Calculated properties

transition-state theory on r2SCAN+rVV10 run on amorphous HfO2 surface bearing 6.7 OH groups per nm², reaction C8H17S* + H2O → OctSH + OH* at a full inhibitor layer of 1-octanethiol (bound by OctSH + OH* → C8H17S* + H2O; 4.2 per nm²), 1.19 nm² cell, gas at 10 Pa (remark: this method missed its lab check on layers' densities and losses; one patch of a glass that a learned potential made) finished: Arrhenius Ea of the reaction from the adsorbed state at 250 °C = 0.73 eV, base-10 logarithm of the Arrhenius A factor for reaction from the adsorbed precursor state in s⁻¹ at 250 °C = 12.6, decadic logarithm of the rate coefficient in s⁻¹ for reaction out of the adsorbed state at 250 °C = 5.6, log10 of the reverse rate constant in s⁻¹ at 250 °C = 2.1, Arrhenius activation energy for product desorption into the gas phase at 250 °C = 1.60 eV, log10 of the frequency factor for desorption of the gaseous product in s⁻¹ at 250 °C = 20.4
transition-state theory on ωB97M-V//r2SCAN+rVV10 run on amorphous SiO2 with 4.1 OH per nm², reaction O-H* + AlHMe2 → O-AlHMe* + CH4 (AlHMe2 = hydridodimethylaluminium) at a full inhibitor layer of (dimethylamino)trimethylsilane (bound by SiMe3(NMe2) + H* → SiC3H9* + C2H7N; 2.8 per nm²), less one molecule per cell,, 1.45 nm² cell, gas at 10 Pa (remark: not checked against measurements; one patch of a glass that a learned potential made; the slab has a lower form; with estimated vibrations) finished: Arrhenius Ea of the reaction from the adsorbed state at 250 °C = 0.71 eV, decadic logarithm of the rate coefficient in s⁻¹ for reaction out of the adsorbed state at 250 °C = 6.3, log10 of the reverse rate constant in s⁻¹ at 250 °C = -11.6, Arrhenius activation energy for product desorption into the gas phase at 250 °C = 0.10 eV, base-10 logarithm of the product desorption rate constant in s⁻¹ at 250 °C = 11.9, log10 of the reaction probability at 250 °C = -3.6
transition-state theory on r2SCAN+rVV10 run on bare W(110) slab, reaction Hf(MeCp)2Me2 → C14H19Hf* + H* (by C-H scission; Hf(MeCp)2Me2 = dimethylbis(methylcyclopentadienyl)hafnium) at a full inhibitor layer of bis(dimethylamino)dimethylsilane (bound by SiMe2(NMe2)2 → SiC4H12N* + C2H6N*; 1.3 per nm²), less one molecule per cell,, 1.48 nm² cell, gas at 10 Pa (remark: not checked against measurements; a higher saddle may lie on the way; with estimated vibrations) finished: Arrhenius Ea of the reaction from the adsorbed state at 250 °C = 0.22 eV, base-10 logarithm of the Arrhenius A factor for reaction from the adsorbed precursor state in s⁻¹ at 250 °C = 13.1, decadic logarithm of the rate coefficient in s⁻¹ for reaction out of the adsorbed state at 250 °C = 11.0, log10 of the reverse rate constant in s⁻¹ at 250 °C = 2.8, log10 of the reaction probability at 250 °C = 0.0
transition-state theory on r2SCAN+rVV10 run on clean TiN(100), reaction [C2H5S]* + Mo(CO)6 → [C2H5S]Mo(CO)5* + CO at a full inhibitor layer of ethanethiol (bound by EtSH → C2H5S* + ½ H2; 5.0 per nm²), 1.78 nm² cell, gas at 10 Pa (remark: not checked against measurements; an unconfirmed saddle; its electronic state is in doubt; other bonds change too; with estimated vibrations) finished: Arrhenius Ea of the reaction from the adsorbed state at 250 °C = 1.43 eV, base-10 logarithm of the Arrhenius A factor for reaction from the adsorbed precursor state in s⁻¹ at 250 °C = 10.6, decadic logarithm of the rate coefficient in s⁻¹ for reaction out of the adsorbed state at 250 °C = -3.2
transition-state theory on r2SCAN+rVV10 run on bare Cu(111) slab, reaction [C2H3O2]* + Ru(EtCp)(dmpd) → dmpd* + [C2H3O2]Ru(EtCp)* (Ru(EtCp)(dmpd) = (2,4-dimethylpentadienyl)(ethylcyclopentadienyl)ruthenium) at a full inhibitor layer of acetic acid (bound by AcOH → C2H3O2* + ½ H2; 6.7 per nm²), 1.48 nm² cell, gas at 10 Pa (remark: not checked against measurements; a surface atom is drawn up, over an unknown barrier; from a constrained structure, not a true saddle; with estimated vibrations) finished: Arrhenius Ea of the reaction from the adsorbed state at 250 °C = 4.35 eV, base-10 logarithm of the Arrhenius A factor for reaction from the adsorbed precursor state in s⁻¹ at 250 °C = 14.1, decadic logarithm of the rate coefficient in s⁻¹ for reaction out of the adsorbed state at 250 °C = -27.8, log10 of the reaction probability at 250 °C = -43.5
transition-state theory on r2SCAN+rVV10 run on ruthenium (0001) surface with an ordered (2×2) oxygen adlayer in hcp hollows at 1/4 monolayer coverage, reaction MoCl5 → MoCl4* + Cl*, 1.01 nm² cell, gas at 10 Pa (remark: this method missed its lab check on sticking probabilities) finished: Arrhenius Ea of the reaction from the adsorbed state at 250 °C = 0.04 eV, base-10 logarithm of the Arrhenius A factor for reaction from the adsorbed precursor state in s⁻¹ at 250 °C = 12.6, decadic logarithm of the rate coefficient in s⁻¹ for reaction out of the adsorbed state at 250 °C = 12.2, log10 of the reverse rate constant in s⁻¹ at 250 °C = 6.3, log10 of the reaction probability at 250 °C = 0.0